Simulation summary

Task: estimate the r2SCAN+rVV10 result for gadolinium-doped HfO2 in the polar Pca2_1 phase, Gd on 6.25% of cation sites with compensating V_O on 1.56% of O sites ((001) film, -1% epitaxial strain, one Hf30Gd2O63 SQS supercell).
Answer: mean Born effective charge of Gd 4.04 e, mean Born effective charge of Hf 5.18 e and mean Born effective charge of O -2.59 e